Q: What does DFT (r2SCAN) give for FrMgSb (space group No. 62)?
A: The magnetic moment per atom is 0.00 μ_B/atom.

Q: What does r2SCAN+rVV10 give for Nb2S (space group P4/nmm)?
A: The magnetic moment per atom is 0.00 μ_B/atom.

Q: What does DFT (r2SCAN) give for TbNi4B (space group No. 191) (remark: 4f moments left out)?
A: The magnetic moment per atom is 0.00 μ_B/atom.
Experimentally, it has a saturation moment per atom of 1.05 μB.

Q: What does r2SCAN+rVV10 give for BeSi2Te (space group No. 160)?
A: The magnetic moment per atom is 0.00 μ_B/atom.

Q: What does PBE0 give for Ba3PbBi4O12 (space group No. 1)?
A: The magnetic moment per atom is 0.00 μ_B/atom.

Q: What does DFT (r2SCAN) give for PdZr2Te4 (space group C2/m)?
A: The magnetic moment per atom is 0.00 μ_B/atom.

Task: estimate the DFT (r2SCAN) result for Ti7V2Sn2C8 (space group No. 164).
Answer: magnetic moment per atom 0.00 μ_B/atom

Task: estimate the DFT (r2SCAN) result for KY4Th3As6Te2 (space group No. 194).
Answer: magnetic moment per atom 0.00 μ_B/atom